{"compound": "Ru", "space_group": "P63/mmc", "system": "Ti-O pair (Ti on Ru's site and interstitial O), 96-site supercell, 2.74 Å apart, sharing 3 host neighbours, O beside 4 Ru", "method": "r2SCAN meta-GGA", "change in the relaxation volume on pairing [Å³]": -0.1, "largest displacement of a host atom [Å]": 0.34, "Bader charge of Ti [e]": 1.41, "shortest Ti-Ru distance [Å]": 2.65, "displacement of Ti off the lattice site [Å]": 0.02, "Bader charge of O [e]": -0.97}
{"compound": "CuAl2", "space_group": "I4/mcm", "system": "Ru-C pair (Ru on Cu's site and interstitial C), θ phase structure, 96-site supercell, 3.92 Å apart, sharing 1 host neighbour, C beside 4 Al", "method": "r2SCAN meta-GGA", "change in the relaxation volume on pairing [Å³]": 0.0, "largest displacement of a host atom [Å]": 0.20, "Bader charge of Ru [e]": -3.96, "shortest Ru-Al distance [Å]": 2.48, "displacement of Ru off the lattice site [Å]": 0.03, "Bader charge of C [e]": -2.62}
{"compound": "cubic copper", "space_group": "Fm-3m", "system": "pair of substitutional Ag and S atoms on the Cu sublattice, 108-site cell, d = 2.79 Å (sites 2.53 Å apart), no host neighbours in common", "method": "r2SCAN meta-GGA", "change in the relaxation volume on pairing [Å³]": 0.4, "largest displacement of a host atom [Å]": 0.11, "Bader charge of Ag [e]": -0.11, "shortest Ag-Cu distance [Å]": 2.59, "displacement of Ag off the lattice site [Å]": 0.01, "Bader charge of S [e]": -0.74}
{"compound": "orthorhombic nickel monosilicide", "space_group": "Pnma", "system": "germanium–carbon pair, where germanium replaces silicon and carbon is displaced from the center of a vacant nickel site,, structure type: MnP, supercell: 96 sites, pair distance: 2.39 Å, site-to-site distance: 2.36 Å, shared host neighbors: none, C coordination: 3 Si + 1 Ni", "method": "r2SCAN meta-GGA", "change in the relaxation volume on pairing [Å³]": 1.0, "largest displacement of a host atom [Å]": 0.56, "Bader charge of Ge [e]": 0.37, "shortest Ge-Ni distance [Å]": 2.28, "displacement of Ge off the lattice site [Å]": 0.07, "Bader charge of C [e]": -2.34}